Simulation summary

We ran transition-state theory on ωB97M-V//r2SCAN+rVV10 on H2 adsorbed on amorphous SiO2 with 4.1 OH per nm², carrying the product of O-H* + RuCp2 → O-Ru(C5H5)* + CpH (supercell area 1.45 nm², p_gas = 10 Pa) (remark: not checked against measurements; one patch of a glass that a learned potential made; the precursor's own reaction is doubtful; the slab has a lower form) and found that its log10 of the equilibrium fractional coverage by the intact molecule at 250 °C, ignoring reactions is -7.1. We ran transition-state theory on HSE06-D3(BJ)//r2SCAN+rVV10 on dicarbonyl(methylcyclopentadienyl)(nitrosyl)molybdenum adsorbed on a full inhibitor layer of acetylacetone (enol) (bound by Hacac + NH2* → C5H7O2* + NH3; 3.4 per nm²) on amorphous Si3N4 with 4.3 NH2 and 4.3 NH per nm² (1.16 nm² cell, gas at 10 Pa) (remark: not checked against measurements; one patch of a glass that a learned potential made; the slab has a lower form; with estimated vibrations) and found that its log10 of the equilibrium fractional coverage by the intact molecule at 250 °C, ignoring reactions is -8.6.